First-principles data

a Si vacancy with added 2 H near the interface of SiO2 on the polar faces of 4H-SiC, 3.2 Å into the 4H-SiC from interface 1, the Si face, (0001), of 4H-SiC against SiO2; r²SCAN (remark: one site in one model; not checked against measurements); binding energy (positive if bound) relative to 2 separate atoms of interstitial H 7.0 Å into the 4H-SiC (Fermi level at mid-gap of 4H-SiC) 8.17 eV; binding energy (positive if bound) relative to 2 separate atoms of interstitial H 7.0 Å into the 4H-SiC (Fermi level at the CBM of 4H-SiC) 5.77 eV